LaAg3Zn (I4mm) by r²SCAN → closest Ag–Zn contact distance 2.59 Å, closest La–Ag contact distance 3.27 Å
trigonal Al1 F6 In1 Mn1 (P312) by r²SCAN+U → closest Al–F contact distance 1.82 Å, closest Mn–F contact distance 2.12 Å, closest In–F contact distance 2.77 Å